DFT results

Task: estimate the DFT (PBEsol) result for the (11-20) surface of LaPtPdIn [P-6m2] (11.5 Å film).
Answer: surface energy per unit area 1.17 J/m^2

Task: estimate the r2SCAN+rVV10 result for the (100) surface of Na3CrO4 [I-42m] (10.0 Å film).
Answer: density of states within about 0.2 eV of the Fermi energy 0.307 states/eV per atom, spin polarization near the Fermi level 100 % and largest local magnetic moment (spin contribution) 1.073 Bohr magnetons

Task: estimate the DFT (r2SCAN) result for a neutral Pd vacancy (next to 2 Ga, 2 Ge and 7 Pd) in orthorhombic Ga2 Ge1 Pd8 [Immm, no. 71] (simulation box of 33 atoms).
Answer: average outward displacement of the defect's nearest neighbors -0.074 Å and largest displacement magnitude among host-lattice atoms 0.442 Å

Task: estimate the PET-OMAD-S (machine-learned potential) result for ScAgAl [P-62c] (remark: doubtful).
Answer: elastic stiffness constant C$_{44}$ 65.58 GPa, frequency of the highest optical mode at Γ in the computed cell 285.2 1/cm, Poisson's ratio ν$_H$ in the Hill approximation 0.318, isotropic aggregate V$_P$ 5.004 km s⁻¹, polycrystalline shear wave velocity 2.587 km s⁻¹ and Debye temperature from elastic constants 328.0 K

Task: estimate the DFT (r2SCAN) result for the (110) surface of MnNi2Ga3 [P4/mmm] (7.7 Å film).
Answer: vacuum work function 4.65 eV

Q: What does MACE-MPA-0 (machine-learned potential) give for tetragonal Al4 Co1 Ni5 Ta2 [I4/mmm, no. 139]?
A: The polycrystalline shear wave velocity is 2.965 km s⁻¹ and the Debye temperature from elastic constants is 423.3 K.

Task: estimate the DFT (r2SCAN) result for a neutral Cu vacancy in a sheet of Cr1 Cu2 S4 (simulation box of 28 atoms).
Answer: largest local magnetic moment (spin contribution) 0.151 Bohr magnetons

Task: estimate the hybrid DFT (HSE06) result for a tetragonal Cu4 Ni4 Rh1(001) slab [I4/mmm, no. 139] (5.3 Å thick).
Answer: magnetic moment per atom 0.48 μB per atom